First-principles data

WC gives NiZnTi2O6 [R3] (-2% uniaxial strain along [1-100]) a largest atomic spin magnetic moment of 1.514 Bohr magnetons.
r2SCAN predicts that Al8Fe3KO17 [#8] has a largest atomic spin magnetic moment of 4.090 Bohr magnetons.
PBE gives Mn2STe [#11] (uniaxially strained by -2.4% along [001], zero transverse strain) a largest atomic spin magnetic moment of 4.024 Bohr magnetons, a total energy per atom referenced to zero strain of 4.084 meV/atom and a σ (uniaxial, tension positive) of -2.561 GPa.
r2SCAN predicts that Bi2FeO6Sc [#146] has a largest atomic spin magnetic moment of 4.092 Bohr magnetons.
PBE+U predicts that Cs3FeNiO4 [#63] has a largest atomic spin magnetic moment of 3.030 Bohr magnetons.
r2SCAN gives Ba2Mn4O8Y [#65] a largest atomic spin magnetic moment of 4.230 Bohr magnetons.
r2SCAN gives MnNi2O3 [Immm] a largest atomic spin magnetic moment of 4.420 Bohr magnetons.
r2SCAN predicts that Ag2VAsO6 [P-1] has a largest atomic spin magnetic moment of 0.000 Bohr magnetons.
PBE predicts that Ag2NiPd [#47] (FM) has a largest atomic spin magnetic moment of 0.486 Bohr magnetons.
PW91 predicts that F4KMnNa [#107] has a largest atomic spin magnetic moment of 4.493 Bohr magnetons.
r2SCAN predicts that CoLi3Mn4O8 [#12] has a largest atomic spin magnetic moment of 4.280 Bohr magnetons.
LDA+U predicts that Fe2MgO4 [#141] (biaxially strained by +2.4% in the (100) plane) has a largest atomic spin magnetic moment of 4.112 Bohr magnetons. As measured, Fe2MgO4 (spinel, Fd-3m) has an ordered moment of 3.89 μB (for Fe, Fe3+ on tetrahedral A site, 14 mol% Mg on A sites, neutron diffraction).
LAK predicts that CaCrLu2O6 [#148] (in the CaLa2CrO6 lattice) has a largest atomic spin magnetic moment of 2.093 Bohr magnetons.
HSE06 gives MnZnS2 [Cm] (+1% biaxial strain in the (010) plane) a largest atomic spin magnetic moment of 4.361 Bohr magnetons.
r2SCAN predicts that Ca4Co6O13 [#42] has a largest atomic spin magnetic moment of 2.870 Bohr magnetons.
r2SCAN predicts that Cr3O9Pb2Sr [#42] has a largest atomic spin magnetic moment of 2.700 Bohr magnetons.
r2SCAN gives Cs2F4Ni [#139] a largest atomic spin magnetic moment of 1.740 Bohr magnetons.
PBE predicts that HfO8Ti2W [#115] (biaxially strained by +1% in the (110) plane) has a largest atomic spin magnetic moment of 0.556 Bohr magnetons, a total energy per atom referenced to zero strain of 0.876 meV/atom and a ⟨σ∥⟩ (tension positive) of 1.285 GPa.
PBE+U predicts that Fe9Ni3O16 [Pmm2] has a largest atomic spin magnetic moment of 4.290 Bohr magnetons.
r²SCANh gives CdNiO6Ti2 [#146] a largest atomic spin magnetic moment of 1.708 Bohr magnetons.
r2SCAN predicts that AgCuCr2O4 [C2/m] (+6.75% shear strain between [100] and [010]) has a largest atomic spin magnetic moment of 2.868 Bohr magnetons.
rev-vdW-DF2 predicts that Cl5Re2Se4 [#1] has a largest atomic spin magnetic moment of 0.780 Bohr magnetons.
HSEsol predicts that BaSrRuTiO6 [F-43m] has a largest atomic spin magnetic moment of 1.179 Bohr magnetons.
PBE+U gives BaGd2S4 [#62] a largest atomic spin magnetic moment of 6.860 Bohr magnetons.